CsOH (Pnma), K on Cs's site, in the growth that favours it most by r²SCAN with HSE06 band edges -> defect formation energy at the valence band maximum (q = 0) 0.23 eV, defect formation energy at the valence band maximum (q = -1) 5.49 eV, defect formation energy at the valence band maximum (q = -2) 11.05 eV
Hf2RuPdBi2 (I-42d), Sn on Bi's site, in the growth that favours it most by r²SCAN with HSE06 band edges -> defect formation energy at the valence band maximum (q = 0) 0.64 eV, defect formation energy at the valence band maximum (q = -1) 0.65 eV
Sr₂NbN₃ (#15), point defect V_Nb by r²SCAN with HSE06 band edges -> number of unpaired electrons in the -5 charge state 0.00
aluminium nitride (AlN), point defect Hᵢ by r2SCAN -> metastable (1+/0) thermodynamic transition level above the valence band edge 3.36 eV, metastable (0/1−) thermodynamic transition level above the valence band edge 1.87 eV